DFT results

Q: What does HSE06 ΔSCF on r2SCAN geometries give for a hydroxyl's O at interstitial H (charge +1) in amorphous In-Ga mixed oxide with a molar In-to-Ga ratio of 3:1 (remark: a learned potential made the glass; without the cell's charged background, about 0.2 eV higher per unit of positive charge; some sites aren't minima in HSE06; some sites include a lasting rearrangement of the glass)?
A: The core-level O 1s binding-energy shift (relative to its element's mean in the defect-free film, mean over 33 sites) is 1.57 eV, the core-level O 1s binding-energy shift (relative to its element's mean in the defect-free film, lowest of 33 sites) is 0.94 eV, the core-level O 1s binding-energy shift (relative to its element's mean in the defect-free film, highest of 33 sites) is 2.85 eV, the core-level O 1s binding-energy shift (relative to its element's mean in the defect-free film, mean over the 9 sites where it's bonded to 2 In and 1 Ga) is 1.72 eV, the core-level O 1s binding-energy shift (relative to its element's mean in the defect-free film, mean over the 17 sites where it's bonded to 3 In) is 1.48 eV and the core-level O 1s binding-energy shift (relative to its element's mean in the defect-free film, mean over the 3 sites where it's bonded to 1 In and 1 Ga) is 1.64 eV.

Task: estimate the r2SCAN with HSE06 band edges result for Cd_Ga in ordered Ga0.25Al0.75P [No. 215] (an ordered alloy, with the pure elements as reservoirs) (remark: not checked against measurements).
Answer: formation energy with Fermi level in mid gap 1.22 eV and most stable charge with Fermi level in mid gap -1 e

Task: estimate the LAK on r2SCAN geometries result for a Zn atom (bonded to 4 O; 2.71 Å from the defect) at interstitial H (charge -1; as a hydroxyl; nearest metals Zn at 2.5 Å, Zn at 2.6 Å, Zn at 2.6 Å, Zn at 2.7 Å and In at 2.7 Å) in amorphous In-Zn oxide (In:Zn = 1:5) (remark: such values missed their lab check; a learned potential made the glass; it may ionize in a larger cell; metals trap two of the electrons, and in HSE06 such forms are almost never as stable as charge +1; includes a lasting rearrangement of the glass).
Answer: quadrupole coupling C_Q of ⁶⁷Zn 14.0 MHz

Task: estimate the r2SCAN result for the recoil ejection of OSiCl3 from the surface of low-quartz SiO2(0001) slab, 9.7 geminal silanols per nm², after OH → Cl exchange at 9.7 per nm² (kick along the outward normal to the group OSiCl3 as a whole, which has 1 O-Si bond to the surface and whose O lies 2.95 Å below the highest atom, 1.44 nm² cell at 0 K) (remark: not checked against measurements).
Answer: frozen-atom removal energy (to take neutral OSiCl3 far away with every atom frozen) 5.68 eV

Q: What does TASK on r2SCAN geometries give for bulk GaSb (F-43m) in which 3.12% of the antimony sites are occupied by tin (impurity density 5.5×10²⁰ cm⁻³) (periodic array of neutral dopants, at the undoped r2SCAN+rVV10 lattice, no spin-orbit coupling) (remark: not checked against measurements)?
A: The energy of the conduction valley at L relative to the band edge (undoped host) is 0.225 eV, the change on doping in the energy of the conduction valley at L relative to the band edge is -0.021 eV, the energy of the conduction valley at 0.81 of the way from Γ to X relative to the band edge (undoped host) is 0.684 eV and the change on doping in the energy of the conduction valley at 0.81 of the way from Γ to X relative to the band edge is -0.034 eV.

Task: estimate the HSE06 on r2SCAN+rVV10 geometries result for Sc-substituted polar orthorhombic ZrO2 with Sc on 12.5% of cation sites and 3.12% of the O sites vacant to compensate it (clamped to the polar phase's (111) plane at 0% biaxial strain, in its own lowest orientation, one quasi-random Zr28Sc4O62 cell) (remark: not checked against measurements; the polar phase is strongly distorted; the best-oriented polar phase is strongly distorted).
Answer: highest filled level relative to the polar Pca21 film's (aligned at the anions) 0.00 eV and lowest empty level relative to the polar Pca21 film's (aligned at the anions) 0.00 eV

Q: What does HSE06 on r2SCAN+rVV10 geometries give for Ca-doped wurtzite ZnS with Ca on 4.17% of cation sites (stress-free, one quasi-random Zn46Ca2S48 cell, uniform polarization reversal through the layered hexagonal structure)?
A: The theoretical band gap (at the transition state) is 2.65 eV.

Task: estimate the r2SCAN+rVV10 result for polar orthorhombic (Pca21) Hf0.5Zr0.5O2 with Y on 6.25% of the cation sites and Ta on 6.25% of the cation sites ((001) film at +2% biaxial strain, one quasi-random Hf14Zr14Y2Ta2O64 cell, uniform polarization reversal with the polar and spacer layers swapping roles) (remark: this method missed its lab check; the path passes a structure below both polar states; real films switch at far lower fields).
Answer: intrinsic coercive field from the path's steepest slope (forward) 25.6 MV/cm and intrinsic coercive field from the path's steepest slope (backward) 23.2 MV/cm

Q: What does r2SCAN give for a free-standing 3.1 nm thick (110) film of ScAl [Pm-3m] (13 atomic layers) (remark: not checked against measurements)?
A: The excess energy over the bulk crystal (0 K) is 0.106 eV/atom and the excess energy per nominal surface area (0 K) is 1.37 J/m².

Q: What does r2SCAN give for an O vacancy near the interface of monoclinic HfO2(001) on amorphous SiO2 (0.8 Å into the monoclinic HfO2 from interface 2, total charge 0, reaction: among the atoms of the O vacancy + H2, a step that forms Hf-H) (remark: one path at one site in one model; not checked against measurements)?
A: The energy of the final state relative to the neutral site alone and H2 in the gas is -2.10 eV.

Q: What does rev-vdW-DF2 give for subsurface interstitial B under the stepped Rh(211) surface (1.4 B atoms/nm², most stable site up to 2.15 Å deep)?
A: The largest displacement of a host atom is 0.28 Å and the strain energy of the host lattice is 0.87 eV.

Task: estimate the DD-PBE0 on HSE06 geometries result for the Y_Al–Y_Al pair in α-Al2O3 (charge -1, spin 1/2, about C1 symmetry, nucleus: O with 3 Al at 1.79 to 1.97 Å and 1 Y at 2.11 Å, 3.25 Å from the atom with the most spin) (remark: the sign means little, as η is near 1).
Answer: quadrupole coupling eQVzz/h of ¹⁷O -3.18 MHz

Q: What does r2SCAN give for Va_Ti in rutile TiO2 [No. 136] (net spin 1 μB at charge -3 and 0 μB at charge -4) (remark: one charge is never the lowest (negative U); one charge would lose its carrier to a band; depends on the cell's size; such energies were too low in their lab check)?
A: The vertical emission energy if radiative (electron capture at charge -3) is 1.37 eV.

Q: What does HSE06 give for the Al_Si–B_C pair in 4H-SiC [No. 186] (4H polytype, charge +1, spin 1/2, on the hexagonal site of Si and the quasi-cubic site of C, about Cs symmetry, nucleus: C with 3 Si at 1.86 to 1.89 Å and 1 Al at 1.93 Å, 3.38 Å from the atom with the most spin, mean of 2 alike) (remark: this charge is never the stable one; probably depends on the cell's size)?
A: The principal ¹³C hyperfine value (smallest in size) is -0.83 MHz, the principal ¹³C hyperfine value (middle in size) is -1.10 MHz, the principal ¹³C hyperfine value (largest in size) is 9.07 MHz and the core-polarization part of the isotropic ¹³C hyperfine coupling is -3.84 MHz.

Task: estimate the PBEsol on HSE06 geometries result for Pt on Si's site next to S on Si's site in diamond cubic Si [Fd-3m] (charge 0, spin 1, about C3v symmetry, nucleus: S with 3 Si at 2.32 Å and 1 Pt at 2.42 Å, part of the defect, 2.42 Å from the atom with the most spin) (remark: the ground state is unsure; a mean over unlike nuclei or directions; not a gapped ground state in this method; sensitive to the k-mesh; rough, as it's sensitive to the k-mesh; the isotropic part lacks core polarization).
Answer: isotropic ³³S hyperfine coupling a 58.0 MHz and axial ³³S hyperfine coupling b (A∥ = a + 2b) -0.02 MHz

Q: What does HSE06 (relaxed in HSE06) give for interstitially incorporated H in amorphous In–Ga–Sn–Zn–O (atomic ratio In:Ga:Sn:Zn = 2:1:1:2) (145-atom sample no. 5) (remark: a learned potential made the glass; the activation energy is too high, to judge by measurements on In-Ga-Zn oxides)?
A: The long-range migration barrier from the deepest site (charge +1) is 1.39 eV.

Q: What does r2SCAN give for an O atom (bonded to 2 In, 1 Ga and 1 Zn; 3.66 Å from the defect) at an O vacancy holding one H (charge -1; as H on metal; the missing O was bonded to 2 In, 1 Ga and 1 Zn; nearest metals Zn at 2.0 Å, In at 2.2 Å, In at 2.3 Å, Ga at 2.5 Å and Ga at 3.3 Å) in amorphous 4:1:1 indium-gallium-zinc oxide (remark: such values missed their lab check; a learned potential made the glass; it may ionize in a larger cell; metals trap two of the electrons, and in HSE06 such forms are almost never as stable as charge +1)?
A: The quadrupole coupling C_Q of ¹⁷O is -1.85 MHz and the field-gradient asymmetry η is 0.31.

Q: What does rev-vdW-DF2//r2SCAN+rVV10 give for the etch step (*Ge)2(*GeH)Ge• + CH3Cl(g) → (*Ge)2(*GeH)GeCl + CH3(g) (the dangling bond taking Cl from CH3Cl) on Ge(100)-(2×1), with one H on each dimer atom (1.28 nm² cell) (remark: r2SCAN+rVV10 missed its lab check on barriers; semilocal DFT tends to lower or remove radicals' barriers)?
A: The activation barrier (from the adsorbed state) is 0.46 eV, the transition-state energy (relative to the separated reactants) is 0.22 eV, the reverse barrier (from the adsorbed products) is 0.15 eV and the overall barrier (largest rise from any state to a later one, desorption included) is 0.46 eV.

Task: estimate the r2SCAN+rVV10 with PBEsol's Born charges and ε∞ result for perovskite CaTiO3 with 1 K for Ca and 1 Nb for Ti in 8 formula units (one quasi-random cell, stress-free, space group P1, pseudocubic axes a ≤ b ≤ c, single domain at 0 K and fixed strain) (remark: this method missed its lab check; the perovskite cell's tilts and polarity may come from its cation order; the cell is polar, so this may be a frozen ferroelectric's response; r2SCAN+rVV10 overestimates undoped CaTiO3's permittivity).
Answer: permittivity between fields of ±1 MV/cm (along a) 174, polarization induced by 1 MV/cm (along a, in the stiffer sense) 11.51 μC/cm², energy density stored at 1 MV/cm (along a, in the stiffer sense) 4.86 J/cm³, polarization induced by 1 MV/cm (along a, in the softer sense) 19.08 μC/cm² and energy density stored at 1 MV/cm (along a, in the softer sense) 7.35 J/cm³

Q: What does PBEsol on HSE06 geometries give for the La_Zr–W_Hf pair in ordered Hf0.5Zr0.5O2 [No. 7] (polar orthorhombic phase, Hf and Zr in alternate (001) planes, charge -2, spin 3/2, about C1 symmetry, nucleus: O with 1 Hf at 2.03 Å and 2 Zr at 2.04 to 2.15 Å, 2.85 Å from the atom with the most spin) (remark: the sign means little, as η is near 1)?
A: The quadrupole coupling eQVzz/h of ¹⁷O is 0.90 MHz.

Q: What does DD-r2SCAN give for Si_Y in bixbyite Y2O3 (on the Y site with 6 O neighbours at a mean 2.28 Å, net spin 0 μB at charge -1 and 1 μB at charge -2, in a metastable form at charge -1) (remark: it has rearranged away from the named sites; such barriers missed their lab check, and real ones can be far lower)?
A: The classical capture barrier from the configuration-coordinate curves (electron capture at charge -1) is 0.01 eV and the Marcus capture barrier (electron capture at charge -1) is 0.01 eV.

Q: What does RPBE give for Re at the coincidence-site interface formed by Mo(110) and wurtzite-type AlN(000-1) with N termination (one solute atom per 0.84 nm², matched at 6:5 surface cells, rotated by 19.5°, AlN strained by 1.4% and -0.6%) (remark: the same calculation in r2SCAN missed its lab check; an idealized interface, with no sites tried inside the AlN; includes a transfer of charge that parted faces wouldn't have)?
A: The Rice-Wang change in the work of separation per solute atom (negative if embrittling) (solute on the AlN fracture surface) is -0.62 eV.

Task: estimate the r2SCAN result for C_O-H complex near the a-HfO2/a-InGa3Zn2O8 interface (6.8 Å into the amorphous InGa3Zn2O8 from interface 2) (remark: one site in one model; shallow levels aren't counted; the passivant doesn't stay bonded at the defect; includes a wider rearrangement of the stack).
Answer: stable charge across the gap of amorphous InGa3Zn2O8 7 e

Q: What does r2SCAN+rVV10//rev-vdW-DF2 give for the dissociation of adsorbed AlH(CH3)2 into adsorbed AlH(CH3) and CH3 on the Al-terminated θ-CuAl2(001) surface bearing 2.2 hfac per nm² (1.83 nm² cell, hfac: hexafluoroacetylacetonate) (remark: this method puts whole depositions too far uphill; the layer rearranges into a lower form than its reference; the surface itself rearranges; the search may have missed a lower arrangement of the layer)?
A: The reaction energy (each species adsorbed separately) is -0.07 eV.

Task: estimate the HSE06 on r2SCAN geometries result for an O atom (bonded to 3 In and 1 Zn; 2.87 Å from the defect) at an O vacancy holding one H (charge -1; as H on metal; the missing O was bonded to 3 In; nearest metals In at 2.1 Å, In at 2.2 Å, In at 2.3 Å, Zn at 3.1 Å and Zn at 3.2 Å) in amorphous In-Zn oxide (In:Zn = 1:1) (remark: such values missed their lab check; a learned potential made the glass; it may ionize in a larger cell; metals trap two of the electrons, and in HSE06 such forms are almost never as stable as charge +1; the sign means little, as η is near 1).
Answer: quadrupole coupling C_Q of ¹⁷O -2.21 MHz

Q: What does r2SCAN+rVV10 on rev-vdW-DF2 geometries give for an ordered monolayer of the sulfonic acid C12H26O3S (R-SO3H → RSO3* + H*, R = dodecyl, H* on a surface anion) on bare tetragonal SrTiO3(001), SrO-ended (4.95 molecules per nm², 3 per cell) (remark: this kind of calculation missed its lab check; such changes were mostly too negative)?
A: The change in work function on coating (the step in the vacuum level, with no band bending) is 2.21 eV.

Q: What does r2SCAN+rVV10 with HSE06 band edges give for Ag_Sb in stibnite Sb2S3 (on the 4c site with 6 S neighbours at a mean 2.84 Å) (remark: a lower state may be missing; a charge may not be stable; a further charge may be stable)?
A: The lowest stable charge is -4 e.

Task: estimate the r2SCAN result for a Ga atom (bonded to 4 O; 3.55 Å from the defect) at an O vacancy (charge +2; the missing O was bonded to 3 Ga; nearest metals Ga at 2.1 Å, Ga at 2.4 Å, Ga at 3.0 Å, Ga at 3.1 Å and Ga at 3.6 Å) in amorphous In-Ga oxide (In:Ga = 1:5) (remark: such values missed their lab check; a learned potential made the glass; includes a lasting rearrangement of the glass).
Answer: quadrupole coupling C_Q of ⁷¹Ga 28.5 MHz and field-gradient asymmetry η 0.59

Q: What does HSE06 give for (Y, W) co-doped monoclinic HfO2 (P21/c) with 12.5% Y and 6.25% W on the cation sites (stress-free, one quasi-random Hf26Y4W2O64 cell)?
A: The mean static permittivity (at fixed strain) is 18.5, the lowest principal static permittivity (at fixed strain) is 14.9, the middle principal static permittivity (at fixed strain) is 19.3 and the highest principal static permittivity (at fixed strain) is 21.3.

Task: estimate the ωB97M-V/SMD//B3LYP-D4 result for the second intermediate in the aqueous cleavage of the Si-Si bond of SiH(NH2)2-SiH3 (a cluster model of silicon-rich nitride) by F⁻ (3 further explicit waters, etchant at 1 mol/L, associative path; at this point: with the bond broken and a new group on the center).
Answer: intrinsic atomic orbital charge on the central Si 1.64 e, intrinsic atomic orbital charge on the leaving Si -0.32 e and Si-F Wiberg bond order (new bond) 0.60

Q: What does transition-state theory with Eckart tunneling on PBE0-D3(BJ)//ωB97X-D3(BJ) give for the gas-phase ligand-exchange reaction ReF6 + Al(C2H5)3 → Re(C2H5)F5 + Al(C2H5)2F (remark: not checked against measurements; strong spin-orbit coupling is left out)?
A: The log10 of the rate constant in cm³ molecule⁻¹ s⁻¹ (100 °C, high-pressure limit) is -17.3, the log10 of the rate constant in cm³ molecule⁻¹ s⁻¹ (200 °C, high-pressure limit) is -17.0, the log10 of the rate constant in cm³ molecule⁻¹ s⁻¹ (300 °C, high-pressure limit) is -16.7 and the log10 of the rate constant in cm³ molecule⁻¹ s⁻¹ (400 °C, high-pressure limit) is -16.5.

Task: estimate the r2SCAN result for Y_Al in TiAl3 [No. 139] (the lowest of the inequivalent sites) (remark: not checked against measurements).
Answer: solution energy (against bulk Y and bulk Al) 1.49 eV